1. intermetallic V₈Ga (space group C2/m): r2SCAN ΔEf -0.09 eV atom⁻¹
2. MgMoN2 (space group P63/mmc): r2SCAN ΔEf -1.08 eV atom⁻¹
3. Y2O2Se (space group P-3m1): optB86b-vdW ΔEf -3.29 eV atom⁻¹
4. intermetallic YHgIn (space group P6₃mc): r2SCAN ΔEf -0.62 eV atom⁻¹
5. HfW₇Si₁₆O₄₈ (space group C2): r²SCAN+U ΔEf -2.75 eV atom⁻¹
6. Al2(CN2)3 (space group R-3c): r²SCAN+rVV10 ΔEf -0.57 eV atom⁻¹
7. Ca₈Mg₈(AsO₄)₇(PO₄)F₈ (space group C2): r²SCANh ΔEf -2.81 eV atom⁻¹
8. Ba₂PtO₃ (barium platinum oxide) (space group Imm2): r2SCAN ΔEf -2.19 eV atom⁻¹
9. GdIBr₂ (space group C2/m): r²SCAN+rVV10 ΔEf -1.92 eV atom⁻¹
10. intermetallic YZrGa (space group P6₃/mmc): r2SCAN ΔEf -0.40 eV atom⁻¹
11. Sc₃Sb₂Se (space group Immm): r2SCAN ΔEf -1.35 eV atom⁻¹
12. Zr₃GaO (zirconium gallium oxide) (space group Cmcm): r²SCAN+rVV10 ΔEf -1.54 eV atom⁻¹